Sn2GeSi [R3m], -1.5% biaxial strain in the (0001) plane; evGW0@r2SCAN; calculated band gap 0.66 eV
AlZr₃ [Pmm2, no. 25], using the MgZr₃ cell parameters; r2SCAN; calculated band gap 0.00 eV; vs experiment: unstrained AlZr3 (Pm-3m): band gap 0 eV (a metal, no gap)
CdTe [P3m1]; LDA; calculated band gap 0.62 eV; vs experiment: CdTe (zinc blende, F-43m): band gap 1.5 eV
BiSb₃O₈ [C2, no. 5], (001)-plane biaxial strain: +1%; LDA; calculated band gap 2.27 eV
Cu₂PbSTeSe [P2₁, no. 4]; PBEsol; calculated band gap 0.00 eV
CsK₂SbO₄ [I-42m, no. 121], under 5 GPa pressure; PBEsol; calculated band gap 3.03 eV
Ti₃Pd₅ [P4/mmm, no. 123], biaxially strained by +1.6% in the (110) plane, cell otherwise fixed; HSE12s; calculated band gap 0.00 eV
TiZrV2N4 [P3m1], on the lattice of TiNbV2N4; HSE06; calculated band gap 0.00 eV
Ca₂MgAsSb [Cmc2₁, no. 36]; rev-vdW-DF2; calculated band gap 1.04 eV
KMg4As3 [R-3m], on the lattice of KMg4Sb3; r2SCAN+D3(BJ); calculated band gap 0.77 eV
InGa₂PAs₂ [Cm, no. 8]; HISS; calculated band gap 1.55 eV
Ra₂YBiO₆ [C2/m, no. 12]; HSE06; calculated band gap 3.65 eV